zinc-blende Si0.5Ge0.5, Si self-interstitial, an ordered alloy, charge +2, Td symmetry, atom: the defect's Si, with 4 Si and 6 Ge as neighbours; DFT-r2SCAN (remark: further local modes may be missing); Einstein wavenumber ν̃_E in the stiffest direction with the remaining atoms held fixed: 235 1/cm; second-highest vibrational wavenumber from the single-atom partial Hessian (all other atoms frozen): 234 1/cm; ν̃_E (softest axis, all other atoms fixed): 233 1/cm
HI adsorbed on Al-terminated Al3Ta(110); detailed balance with unit sticking on r²SCAN+rVV10//rev-vdW-DF2 (remark: the same calculation in rev-vdW-DF2 missed its lab check on binding energies; some starts fell apart, so it may be short-lived); log10 k_des(200 °C) in s⁻¹: 11.7; log10 k_des(300 °C) in s⁻¹: 12.1; log10 k_des(400 °C) in s⁻¹: 12.4
Si→Al substitution (Si in place of Al) at the Σ3 (112)[1-10] symmetric tilt GB in CsCl-structure RuAl, A = 0.87 nm² per solute; DFT-r2SCAN (remark: not checked against measurements; the host has moments that may be an artifact); Rice-Wang change in work of separation per solute atom, solute at its most stable site on either fracture surface (negative if embrittling): -0.19 eV; ΔW_sep (solute at its lowest-energy fracture-surface site): -0.03 J/m2; surface binding energy of the solute with respect to a substitutional site in bulk RuAl, most stable site on either fracture surface, negative for binding: -0.10 eV
ZrO2 in the tetragonal P42/nmc structure with Ba replacing 3.12% of the cations, charge-balanced by vacancies on 1.56% of the O sites, εxx = εyy = -1% referred to the polar phase's (111) plane, this phase's own lowest-energy orientation, one SQS realization, Zr31BaO63; DFT-PBEsol (remark: the same calculation in r2SCAN+rVV10 missed its lab check); ΔE vs. polar Pca21 film: 16.1 meV per formula unit
SiH3N(CH3)2 adsorbed on the TiSi2 (131) facet terminated by silicon and titanium (C54 structure, a axis shortest, c axis longest); rev-vdW-DF2 (remark: this method missed its lab check on binding energies; some starts fell apart, so it may be short-lived); Gibbs adsorption energy within the harmonic approximation at 200 °C and 10 Pa: -0.45 eV; Gibbs adsorption energy within the harmonic approximation at 300 °C and 10 Pa: -0.17 eV; Gibbs adsorption energy within the harmonic approximation at 400 °C and 10 Pa: 0.11 eV
In on As's site near the interface of Al2O3 on In-terminated InAs(001), 5.1 Å into the InAs from interface 1, the upper cation-terminated (001) face of InAs against Al2O3, at a site bonded to 4 In; TASK (remark: one site in one model; shallow levels aren't counted; a stable charge may be missing); lowest-energy charge state over the entire InAs bandgap: -1 e
methyl-terminated amorphous SiO2 with residual OH (2.8 Si-CH3 and 1.4 OH per nm²), a model of SiOCH, reaction tBuCOOH → O2CtBu* + H* (by O-H scission, opening one of the surface's Si-O bonds; tBuCOOH = pivalic acid), in-plane cell area 1.45 nm²; r²SCAN+rVV10 (remark: not checked against measurements; one patch of a glass that a learned potential made; the slab may have a lower form); reaction energy with the products still adsorbed, referenced to the separated reactants: -0.76 eV
gaseous Ru(cymene)(tmm), 10 Pa in 100 Pa of N2, cymene: p-cymene, tmm: trimethylenemethane; unimolecular rate theory on ωB97M-V//PBE0-D3(BJ) (remark: this method missed its lab check on main-group rates; unsure, as CCSD(T) disagrees); decadic logarithm of the maximum total rate coefficient for single-step unimolecular decomposition in s⁻¹ at 100 °C: -21.1; decadic logarithm of the maximum total rate coefficient for single-step unimolecular decomposition in s⁻¹ at 200 °C: -12.5; decadic logarithm of the maximum total rate coefficient for single-step unimolecular decomposition in s⁻¹ at 300 °C: -6.8; decadic logarithm of the maximum total rate coefficient for single-step unimolecular decomposition in s⁻¹ at 400 °C: -2.9; temperature at which the upper bound on the total single-step unimolecular decomposition rate constant reaches 0.01 s⁻¹: 430 °C